When KBr2Cl (P4/nmm) is calculated with r2SCAN meta-GGA, the volume is 36.3 Å³ per atom.